| formula | system | functional | remark | result |
|---|---|---|---|---|
| amorphous indium silicon zinc oxide (In:Si:Zn = 3:1:2 in atomic ratio) with interstitial hydrogen | number of atoms: 145, sample index: 5, Fermi level: CBM, reference: ½H2 | hybrid DFT (HSE06) | a learned potential made the glass; not checked against measurements; includes a lasting rearrangement of the glass | lowest formation energy over all sites for a hydroxyl next to two trapped electrons at charge -1 -0.40 eV |
| interstitial H in amorphous In-Sn oxide (In:Sn = 5:1) | 155-atom sample no. 3, Fermi level at the conduction band minimum, against ½H2 | DFT (r2SCAN) | a learned potential made the glass; not checked against measurements | defect formation energy at the lowest-energy site, q = +1 -1.85 eV; formation energy at the most stable site in charge state -1 (hydride only at charge -1) 1.05 eV; lowest formation energy over all sites for a hydroxyl next to two trapped electrons at charge -1 0.13 eV |
| hydrogen interstitial defect in a-In-Si-O, In/Si = 5/1 | number of atoms: 155, sample index: 6, Fermi level: CBM, reference: ½H2 | DD-PBE0 | a learned potential made the glass; not checked against measurements | defect formation energy at the lowest-energy site, q = +1 -1.17 eV; formation energy at the most stable site in charge state -1 (hydride only at charge -1) 0.29 eV |
| H interstitial defect in amorphous SnO2 | number of atoms: 156, sample index: 4, Fermi level: CBM, reference: ½H2 | DD-PBE0 | a learned potential made the glass; not checked against measurements | defect formation energy at the lowest-energy site, q = +1 -1.64 eV; formation energy at the most stable site in charge state -1 (hydride only at charge -1) 0.08 eV |